formula, system, method, remark, initial-state Ga 1s core-level binding energy shift relative to the Ga average in the defect-free film [eV], change in the atom's initial-state Ga 1s binding energy on introducing the defect [eV]
amorphous ternary oxide containing indium and gallium in a mole ratio of 1 to 1, "Ga atom (bonded to 4 O; 2.66 Å from the defect) at interstitial H (charge -1; as H on metal; nearest metals In at 1.8 Å, In at 2.1 Å, Ga at 2.7 Å, In at 3.2 Å and Ga at 3.4 Å)", r2SCAN, "not checked against measurements; a learned potential made the glass; usually not the lowest form at this charge; includes a lasting rearrangement of the glass; without the cell's charged background, about 0.2 eV higher per unit of positive charge; with the core hole its sign may differ", -0.11, -0.05
a-In–Ga–Zn–O with cation ratio In:Ga:Zn = 1:3:6, "Ga atom (with a share of the trapped electrons; neighbours O at 1.85, 1.95, 1.95 and 2.12 Å; nearest metal In at 2.74 Å; 1.94 Å from the defect) at an O vacancy with one H 2.4 Å away (charge -1; as H on metal; the missing O was bonded to 2 In, 1 Ga and 1 Zn; the metals nearest to the vacant site are In at 1.7 Å, Ga at 1.9 Å, Zn at 2.3 Å, In at 2.6 Å and Zn at 3.4 Å)", r2SCAN, "not checked against measurements; a learned potential made the glass; it may ionize in a larger cell; metals trap two of the electrons, and in HSE06 such forms are almost never as stable as charge +1; without the cell's charged background, about 0.2 eV higher per unit of positive charge; with the core hole its sign may differ", -0.31, 0.10
amorphous ternary oxide containing gallium and zinc in a mole ratio of 5 to 1, "Ga atom (bonded to 5 O; 3.51 Å from the defect) at an O vacancy holding one H (charge -1; as H on metal; the missing O was bonded to 3 Ga; nearest metals Ga at 1.6 Å, Ga at 1.7 Å, Ga at 2.1 Å, Ga at 3.2 Å and Ga at 3.6 Å)", r2SCAN, "not checked against measurements; a learned potential made the glass; metals trap two of the electrons; without the cell's charged background, about 0.2 eV higher per unit of positive charge; with the core hole its sign may differ", -0.33, 0.00
amorphous ternary oxide containing indium and gallium in a mole ratio of 1 to 5, "Ga atom (bonded to 4 O; 3.67 Å from the defect) at an O vacancy (charge +2; the missing O was bonded to 3 Ga; nearest metals Ga at 1.9 Å, Ga at 1.9 Å, Ga at 2.0 Å, Ga at 3.5 Å and Ga at 3.6 Å)", r2SCAN, "not checked against measurements; a learned potential made the glass; without the cell's charged background, about 0.2 eV higher per unit of positive charge; with the core hole its sign may differ", -0.25, -0.27
amorphous ternary oxide containing indium and gallium in a mole ratio of 1 to 2, "Ga atom (with a share of the trapped electrons; neighbours O at 1.84, 1.92 and 1.99 Å; nearest metal In at 2.58 Å; 4.33 Å from the defect) at interstitial H (charge -1; as a hydroxyl; nearest metals Ga at 2.4 Å, In at 2.7 Å, Ga at 2.8 Å, Ga at 3.1 Å and Ga at 3.2 Å)", r2SCAN, "not checked against measurements; a learned potential made the glass; metals trap two of the electrons, and in HSE06 such forms are almost never as stable as charge +1; includes a lasting rearrangement of the glass; without the cell's charged background, about 0.2 eV higher per unit of positive charge; with the core hole its sign may differ", -0.28, -0.57
amorphous In-Ga-Zn oxide (In:Ga:Zn = 2:1:3), "Ga atom (bonded to 5 O; 3.77 Å from the defect) at interstitial H (charge -1; as a hydroxyl; nearest metals Zn at 2.5 Å, Zn at 2.5 Å, In at 2.7 Å, Ga at 2.7 Å and Zn at 3.2 Å)", r2SCAN, "not checked against measurements; a learned potential made the glass; it may ionize in a larger cell; metals trap two of the electrons, and in HSE06 such forms are almost never as stable as charge +1; without the cell's charged background, about 0.2 eV higher per unit of positive charge; with the core hole its sign may differ", -0.11, -0.23
a-In–Ga–Zn–O with cation ratio In:Ga:Zn = 1:1:2, "Ga atom (bonded to 4 O; 2.55 Å from the defect) at interstitial H (charge -1; as H on metal; nearest metals Zn at 1.6 Å, In at 1.9 Å, Ga at 2.5 Å, Ga at 3.0 Å and Ga at 3.4 Å)", r2SCAN, "not checked against measurements; a learned potential made the glass; usually not the lowest form at this charge; includes a lasting rearrangement of the glass; without the cell's charged background, about 0.2 eV higher per unit of positive charge; with the core hole its sign may differ", 0.11, 0.14
amorphous In-Ga-Zn oxide (In:Ga:Zn = 2:3:1), "Ga atom (bonded to 4 O; 1.68 Å from the defect) at an O vacancy (charge +2; the missing O was bonded to 2 Ga and 1 Zn; nearest metals Ga at 1.7 Å, Ga at 2.3 Å, Zn at 2.5 Å, Ga at 3.4 Å and Zn at 3.7 Å)", r2SCAN, "not checked against measurements; a learned potential made the glass; includes a lasting rearrangement of the glass; without the cell's charged background, about 0.2 eV higher per unit of positive charge; with the core hole its sign may differ", 0.03, -0.01